{"compound": "scandium(III) selenide(010)", "space_group": "P2₁/m, no. 11", "system": "7.6 Å slab", "method": "HSE06", "E_vac − E_CBM [eV]": 4.0}
{"compound": "Ca4AgCuN2", "space_group": "Amm2", "system": "(110) surface, 5.7 Å film", "method": "r2SCAN", "E_vac − E_CBM [eV]": 2.9}
{"compound": "CaBiO₃(010)", "space_group": "P2₁/c, no. 14", "system": "12.0 Å slab", "method": "r2SCAN+D3(BJ)", "E_vac − E_CBM [eV]": 3.4}
{"compound": "BiNO4", "space_group": "Aem2", "system": "sheet, 2 layers", "method": "HISS+SOC", "E_vac − E_CBM [eV]": 5.6}
{"compound": "KNa₂P(110)", "space_group": "Fm3̄m, no. 225", "system": "5.1 Å slab", "method": "HSE06", "E_vac − E_CBM [eV]": 1.8}
{"compound": "CaMgO2", "system": "(010) film, about 9 Å thick", "method": "PBEsol", "E_vac − E_CBM [eV]": 1.3}
{"compound": "Mg2Cd3Te5", "space_group": "C2", "system": "(100) surface, 20.4 Å film", "method": "TM", "E_vac − E_CBM [eV]": 4.1}
{"compound": "melilite-type Ba₂CuGe₂O₇(100)", "system": "12.7 Å slab", "method": "HSE06", "E_vac − E_CBM [eV]": 2.8}